DFT results

DFT-PBEsol gives CoRhGe [#62] a mass density of 10.38 g/cc, a ΔE vs. competing phases of 84 meV atom⁻¹ and a density of states at the Fermi energy of 0.78 per eV per atom.

DFT-r2SCAN gives Nb3CrMn2AlSi2 [Amm2] an average volume per atom of 15 Å³/atom.

DFT-r2SCAN predicts that Sr5PtC2S2 [Cmcm] has an E_form of -1.2 eV per atom.

DFT-r2SCAN predicts that PtTi2O6 [#58] has an E_form of -2.4 eV per atom.

DFT-r2SCAN gives Na7VO6 [Pna21] a mass density of 2.60 g/cc, a ΔE vs. competing phases of 50 meV atom⁻¹ and an E_coh per atom of 3.96 eV per atom.

r²SCAN+rVV10 predicts that AgAu4Zn2Al [P4/mmm] has a modulus of elasticity in shear of 26 GPa and a Young modulus of 73 GPa.

DFT-r2SCAN gives AcCo2Si2 [#139] an average volume per atom of 18 Å³/atom.

r²SCAN+rVV10 predicts that AgBiHg4S3 [#215] has an E_form of 0.1 eV per atom.

DFT-r2SCAN gives MoNi4P [#51] (remark: the magnetic order is undecided) a net magnetization of 0.3 μ_B/atom.

DFT-r2SCAN gives Zr4Co2In4Sn [P2/m] an average volume per atom of 20 Å³/atom.

DFT-r2SCAN predicts that Ag5Au3Si2 [#51] has an average volume per atom of 18 Å³/atom.

DFT-r2SCAN gives SrTiNb2N5 [Cmcm] an average volume per atom of 13 Å³/atom.

DFT-r2SCAN predicts that YTa3N6 [P63/m] has an E_form of -1.3 eV per atom.

DFT-r2SCAN predicts that A15 Nb3Ga has a modulus of elasticity in shear of 39 GPa and a Young modulus of 109 GPa.

DFT-r2SCAN predicts that Ag2ZnRuO4 [P-1] has an E_form of -0.9 eV per atom.

DFT-r2SCAN gives Ga2Si [#194] an E_form of 0.2 eV per atom.

DFT (r²SCAN) gives Sr2BiFeO6 [#14] (start: r²SCAN) an energy gap E_g of the r²SCAN calculation used as input to G₀W₀ of 0.58 eV.

DFT-r2SCAN gives Li2AgSiO4 [C2/c] a bulk elastic modulus of 92 GPa.

r²SCAN+rVV10 gives the (110) face of Tl2Re3Cl18 [#1] (remark: may be polar) a surface energy σ of 0.1 J/m^2.

r²SCAN+U predicts that FeMoF6 [#13] has an E(lowest collinear) − E(spin spiral) of 1.9 meV per magnetic atom, a spin-spiral rotation angle per unit length of 113 ° per nm, a real-space periodicity of the spiral magnetic order of 32 Å and an angular deviation δθ from collinearity for the nearest twisted spin pair in the magnetic spiral of 88 deg.

DFT-HSE06 gives VTe4 [#124] a theoretical band gap of 0.2 eV.

r²SCAN+rVV10 predicts that YPSe3 [Pc] has an average volume per atom of 25 Å³/atom.

r²SCAN+rVV10 gives ordered Mg0.25Hg0.75O [#2] an average volume per atom of 14 Å³/atom.

r²SCAN+DMFT at 600 K with a fixed double counting gives YFeSi2 [#63] (double counting: fixed, bands: r2scan, kelvin: 600) a percentage of magnetic-ion-derived states at the poorer edge of the DMFT gap E_g, reported as 0 if E_g is zero or set by a wide band of 0.00 %.

DFT-r2SCAN predicts that CaMg3Nb5 [#156] has a net magnetization of 0.2 μ_B/atom.

DFT-r2SCAN predicts that the (010) surface of MgZn3O4 [Cm] has a surface energy σ of 1.3 J/m^2.

r²SCAN+U predicts that MgSn2VO6 [#146] has an average volume per atom of 12 Å³/atom.

r²SCAN+rVV10 gives Y2SbO5 [#1] an E_form of -3.1 eV per atom.

r²SCAN+rVV10 gives Mo2Sb3P2 [P-1] an E_form of -0.3 eV per atom.

r²SCAN+rVV10 predicts that AuGeP [#160] has a modulus of elasticity in shear of 37 GPa and a Young modulus of 97 GPa.

r²SCAN+rVV10 gives NiSnSb2S6 [#146] a net magnetization of 0.0 μ_B/atom.

DFT-r2SCAN gives Li4InO2 [#164] an average volume per atom of 11 Å³/atom.